Computed values

Compound  System  Functional  Remark  Result
pristine W(110)  reaction C4H10O3P* + H2O → BuPO3H2 + OH* at a full inhibitor layer of butylphosphonic acid (bound by BuPO3H2 → PC4H10O3* + ½ H2; 5.4 per nm²), cell footprint 1.48 nm²  optB88-vdW//r2SCAN+rVV10  r2SCAN+rVV10 missed its lab check on layers' densities and losses  energy barrier with respect to the adsorbed state 1.07 eV; apparent activation energy relative to the separated reactants 0.90 eV; reaction energy from the separated reactants to the separated products, with the surface annealed 1.47 eV
bare Si(001)-2×1 capped with three atomic layers of Ge  reaction SiH2Cl2(g) → SiH2Cl* + Cl* (dissociative adsorption; the two halves go to facing atoms of two dimer rows) at whichever two nearby dimer atoms give the lowest path (bare Ge and bare Ge), cell cross-section 2.36 nm² parallel to the surface  r2SCAN+rVV10  this method missed its lab check on barriers; no saddle was found; the barrier from the intact adsorbed state is unknown  Ea (relative to the path's starting point) 0.00 eV
α-cristobalite SiO2(101) surface with a single-silanol density of 4.9 nm⁻²  reaction O-SiMe3* + NH3 → O-H* + SiMe3(NH2) (inhibitor's displacement; following O-H* + SiMe3(NMe2) → O-SiMe3* + HNMe2; the grafted Si is bonded to one O of the surface), cell cross-section 1.63 nm² parallel to the surface  r2SCAN+rVV10  not checked against measurements; a higher saddle may lie on the way  activation energy with respect to the adsorbed reactant 1.71 eV; TS energy vs. separated reactants 0.99 eV; backward barrier from the adsorbed products 0.81 eV; overall reaction barrier, maximum energy rise from any state to a subsequent state, including product desorption 1.77 eV
(111) surface of silicon with every outermost atom terminated by a single hydrogen atom  etch step (*Si)3Si• + CH2F2(g) → (*Si)3SiF + CH2F(g) (the dangling bond taking F from CH2F2), computational cell spanning 1.15 nm² in the surface plane  rev-vdW-DF2//r2SCAN+rVV10  r2SCAN+rVV10 missed its lab check on barriers; semilocal DFT tends to lower or remove radicals' barriers  reaction barrier measured from the adsorbed initial state 0.80 eV; ETS (relative to separated reactants) 0.63 eV; backward barrier from the surface-bound products 1.27 eV; effective barrier (largest energy rise from an earlier to a later state along the pathway, including desorption) 0.80 eV
Ge(111):H  reaction SiH2Cl2(g) + H* → SiHCl2* + H2(g) (exchange with a surface group; the two bonds swap partners) at a surface Ge atom, cell cross-section 1.25 nm² parallel to the surface  rev-vdW-DF2//r2SCAN+rVV10  not checked against measurements  activation energy with respect to the adsorbed reactant 2.10 eV; TS energy vs. separated reactants 1.90 eV; backward barrier from the adsorbed products 2.37 eV; overall reaction barrier, maximum energy rise from any state to a subsequent state, including product desorption 2.10 eV
bare TiN(100)  reaction TiI4 → TiI3* + I*, 1.16 nm² cell  optB88-vdW//r2SCAN+rVV10  r2SCAN+rVV10 missed its lab check on barriers  energy barrier with respect to the adsorbed state 0.71 eV; apparent activation energy relative to the separated reactants -3.30 eV
Cu2O(100) with 5.6 bridging OH per nm² (a model of copper's native oxide)  reaction Ru(tmm)(CO)3 → Ru(tmm)(CO)2* + CO (Ru(tmm)(CO)3 = tricarbonyl(trimethylenemethane)ruthenium), 1.43 nm² cell  optB88-vdW//r2SCAN+rVV10  r2SCAN+rVV10 missed its lab check on barriers; the saddle may be that of another motion  energy barrier with respect to the adsorbed state 1.41 eV; apparent activation energy relative to the separated reactants 0.66 eV
beta-Si3N4 (0001) surface, 6.0 NH2/nm² + 6.0 NH/nm²  reaction N-H* + Zr(NEtMe)4 → N-Zr(NEtMe)3* + HNEtMe (first ligand exchange), cell cross-section 1.50 nm² parallel to the surface  r2SCAN+rVV10  this method missed its lab check on barriers  activation energy with respect to the adsorbed reactant 0.76 eV; TS energy vs. separated reactants -0.16 eV; backward barrier from the adsorbed products 0.37 eV
pristine Mo(110)  reaction butanal → C4H7O* + H* (by C-H scission), cell footprint 1.12 nm²  RPBE//r2SCAN+rVV10  r2SCAN+rVV10 missed its lab check on barriers  energy barrier with respect to the adsorbed state 0.35 eV; apparent activation energy relative to the separated reactants -0.65 eV